Calculated properties

Q: What does HSE06 ΔSCF on r²SCAN+rVV10 geometries give for an O atom (bonded to C, and to Hf of the surface) of intact adsorbed CO2 on a-HfO2 (6.7 F/nm²) (adsorbate coverage of 0.84 per nm²) (remark: not checked against measurements; one small patch, and a learned potential made the glass; the surface is metastable, as it has a lower form; a bond of the surface opens)?
A: The chemical shift ΔE_b of the oxygen 1s binding energy relative to oxygen bonded to carbon in CO2 vapour is -0.07 eV.